First-principles data

Mg4ZnO5 in R-3m, In substituting for Zn, 1 in 4 by HSE03 (remark: doubtful) → net spin magnetisation per cell 0.500 Bohr magnetons, largest atomic spin magnetic moment 0.066 Bohr magnetons